At the r²SCAN+D3(BJ) level, the point defect Ga_Nb (next to 3 S and 3 Se) in ordered NbSnS3.5Se0.5 (P3m1, no. 156) (1 out of 6) shows a length of lattice vector a of 3.569 Å, a unit-cell parameter c of 23.69 Å, an avg. dopant–NN distance (6 neighbors) of 2.525 Å and a relative change in volume per atom of 1.198 %. At the LDA level, Fe3AlSi2 (P6/mmm, no. 191) shows a density of states N(E) averaged over approximately E_F ± 0.4 eV of 0.711 states/eV per atom, a spin polarisation near the Fermi level of -48.47 %, a largest atomic spin magnetic moment of 1.305 μ_B, an E_MCA (positive: easy axis, negative: easy plane) of 0.119 meV/atom, an E_MCA/V (easy axis positive) of 1.501 MJ/m³ and a m_L (most magnetic element) of 0.052 μ_B.